formula; space group; functional; strongest infrared line [cm-1]; strongest infrared line's intensity [km/mol]; total infrared intensity [km/mol]; highest polar longitudinal frequency [cm-1]
YCrO4; I41/a; r2SCAN+U and HSE06; 759; 3048; 6449; 918
N₆Sr; Fddd; r²SCAN; 2171; 2357; 4419; 2247
Mn5TiO12; C2/m; r2SCAN+U+rVV10 and HSE06; 464; 4440; 20761; 728
Bi2SeS2; R-3m; r2SCAN+rVV10 and r2SCAN; 81; 2066; 3674; 255
Zr2Ru3Sb2; R3m; r²SCAN; 202; 2243; 5850; 271
H-type La₂O₇Si₂; -; r²SCAN; 938; 739; 8728; 1054
Se₄SnZn₂; I-4; r2SCAN+rVV10 and r2SCAN; 185; 316; 1152; 260
Ba₂MoO₆Sr; C2/m; r²SCAN; 527; 1757; 11552; 701
Br₂Fe₂O₅Sr₃; I4/mmm; r2SCAN+U+rVV10 and HSE06; 294; 3689; 8217; 803
B₂Hg₃O₆; R-3c; r2SCAN+rVV10 and r2SCAN; 1279; 3138; 7583; 1359
Ag₄Bi₂O₅; Pnna; r²SCAN; 204; 1062; 6039; 594
monoclinic AsFeO₄; -; r2SCAN+U and HSE06; 835; 982; 5205; 990